Formula, Symmetry, Case, Method, Calculated E_gap [eV], experiment
AgGa₂AsSe₂, I4̄m2, -, r²SCAN+rVV10, 0.3, -
Ga2Se2Te, I41md, +1.5% biaxial strain in the (100) plane, B1WC, 2.5, -
CdZn4STe4, I-4, -, HSE06, 2.0, -
Ta₄Nb₇Mo, I4/mmm, -, HSE06, 0.0, -
LaTeF, P6₃/mmc, -, PBEsol, 0.7, -
Hf₃MoSSe₅Te₂, Pm, -, HISS, 0.0, -
CaWO₄, I4₁/a, +1.12% shear strain between [110] and [001], HSE06, 5.8, -
trigonal Se, -, +2.25% shear strain between [0001] and [1-100], GW (G0W0@HSE06), 1.8, "unstrained Se (gray, helical chains, P3121): band gap 1.84 eV"
TeS₂, P3̄m1, +3% biaxial strain in the (0001) plane, SCAN, 0.0, -
MgAs2O6, P-31m, -0.8% uniaxial strain along [11-20], PBEsol, 3.2, -
Hg₂SnGeAsP₃, P1, -, HSE06, 0.4, -
MoAl, Cmmm, -, PBEsol+DMFT, 0.0, -